Within HSE06 on r2SCAN geometries, an O atom (bonded to 4 In; 2.70 Å from the defect) at an O vacancy (charge +2; the missing O was bonded to 4 In; nearest metals In at 2.4 Å, In at 2.4 Å, In at 2.4 Å, In at 2.5 Å and In at 3.1 Å) in a-In2O3 (remark: such values missed their lab check; a learned potential made the glass) is found to have a C_Q(¹⁷O) of -3.43 MHz.
An O atom (bonded to 2 Ga and 1 Zn; 3.53 Å from the defect) at an O vacancy holding one H (charge -1; as H on metal; the missing O was bonded to 2 In, 1 Ga and 1 Zn; nearest metals Ga at 1.6 Å, In at 2.1 Å, In at 2.2 Å, Zn at 2.9 Å and Zn at 3.0 Å) in amorphous phase of In-Ga-Zn-O with 3:2:1 cation stoichiometry was studied in HSE06 on r2SCAN geometries (remark: such values missed their lab check; a learned potential made the glass; it may ionize in a larger cell; metals trap two of the electrons, and in HSE06 such forms are almost never as stable as charge +1), where its C_Q(¹⁷O) equals 5.60 MHz.